HSE06 gives K2TeO4 (dipotassium tellurate) in P2_1/c, No. 14 a calculated band gap of 4.73 eV.
HSE06 gives SnGeO4 in Cmmm, No. 65 a calculated band gap of 2.93 eV.